Simulation summary

[optB88-vdW//rev-vdW-DF2] decomposition of CH3OH* into CH3O* and H* over Rh(211) with MeCp preadsorbed at 1.7 × 10¹⁴ cm⁻², lateral cell area: 1.78 nm² (remark: the same calculation in rev-vdW-DF2 missed its lab check on clean surfaces' barriers; the layer has a lower arrangement that the search missed; any barrier to entering the layer is left out): apparent activation energy relative to the gas-phase reactant = -0.23 eV
[optB88-vdW//rev-vdW-DF2] reaction HCOOH* → HCO* + OH* on Ru(0001) precovered with 2.9 tmm per nm², 1.02 nm² cell, tmm: trimethylenemethane (remark: the same calculation in rev-vdW-DF2 missed its lab check on clean surfaces' barriers; any barrier to entering the layer is left out): apparent activation energy relative to the gas-phase reactant = -0.30 eV
[rev-vdW-DF2] dissociation of adsorbed CH3CH(CH3)OH into adsorbed CH3CH(CH3)O and H on CH2CHCH2-precovered Mo(110) (2.7 CH2CHCH2 per nm²), lateral cell area: 1.12 nm² (remark: this method missed its lab check on clean surfaces' barriers; the barrier may be too high, as the path starts above the reactants' lowest state; any barrier to entering the layer is left out): apparent activation energy relative to the gas-phase reactant = -0.22 eV
[rev-vdW-DF2] reaction Ir(EtCp)(CO)2* → Ir(EtCp)(CO)* + CO* on Ir(111) precovered with 1.9 (EtCp) per nm², lateral cell area: 1.61 nm² (remark: this method missed its lab check on clean surfaces' barriers): apparent activation energy relative to the gas-phase reactant = -2.65 eV